Simulation summary

- andalusite (Al<sub>2</sub>SiO<sub>5</sub>), at 16 GPa: GGA-PBEsol effective mass of electrons 0.47 m_e
- trigonal BaZnO<sub>2</sub> [P3<sub>1</sub>21], (10-10) in-plane biaxial strain of -2.4%: GGA-PBEsol effective mass of electrons 0.37 m_e
- NaInAs [C2/m]: HSE effective mass of electrons 0.12 m_e
- trigonal ordered Cd<sub>0.5</sub>Zn<sub>0.5</sub>S [P3m1], (0001) in-plane biaxial strain of -2%: GGA-PBEsol effective mass of electrons 0.14 m_e
- tetragonal YInOSe<sub>2</sub> [P4/nmm]: r²SCAN+SOC (remark: doubtful) effective mass of electrons 2.19 m_e
- trigonal Al<sub>4</sub>TeSe<sub>2</sub>S [P3m1]: rev-vdW-DF2 effective mass of electrons 0.47 m_e
- tetragonal Tl<sub>2</sub>HCl [P4/mmm]: OFR2 effective mass of electrons 0.38 m_e
- rhombohedral MgSc<sub>2</sub>S<sub>4</sub> [R-3m], +3.6% [11-20]/[1-100] shear strain: r²SCAN+D3(BJ) effective mass of electrons 1.47 m_e
- rhombohedral CB<sub>4</sub>Cl<sub>6</sub>O [R3m], at 0.5 GPa: optB88-vdW effective mass of electrons 2.37 m_e
- C2As2F12N2Te4 [P21/c], at 3 GPa: HSE06+D3(BJ) effective mass of electrons 1.37 m_e
- Ge4TeF6 [R3]: GLLB-SC (remark: doubtful) effective mass of electrons 0.84 m_e
- wurtzite CdTe [P6<sub>3</sub>mc], +2.4% [11-20]/[1-100] shear strain: mTASK effective mass of electrons 0.13 m_e; vs observed: unstrained CdTe (F-43m): electron mass 0.11 m_e (density-of-states)